Computed values

1. a-Ga2O3, Ga atom (bonded to 5 O at 1.90 to 2.00 Å), defect-free, melt-quenched sample 3: DFT (r2SCAN) (remark: such values missed their lab check; a learned potential made the glass) quadrupole coupling C_Q of ⁷¹Ga 13.2 MHz, field-gradient asymmetry η 0.77
2. a-InGaZnO4, Ga atom (bonded to 4 O; 2.98 Å from the defect) at interstitial H (charge -1; as a hydroxyl; nearest metals Zn at 2.5 Å, Ga at 2.6 Å, Ga at 2.6 Å, Zn at 2.7 Å and In at 3.0 Å): HSE06 on r2SCAN geometries (remark: such values missed their lab check; a learned potential made the glass; it may ionize in a larger cell; metals trap two of the electrons, and in HSE06 such forms are almost never as stable as charge +1; includes a lasting rearrangement of the glass) quadrupole coupling C_Q of ⁷¹Ga 19.7 MHz
3. amorphous InGaZnO_x (In/Ga/Zn molar ratio 1/3/2), Ga atom (bonded to 4 O at 1.78 to 1.88 Å), defect-free, melt-quenched sample 3: HSE06 on r2SCAN geometries (remark: such values missed their lab check; a learned potential made the glass) quadrupole coupling C_Q of ⁷¹Ga -19.4 MHz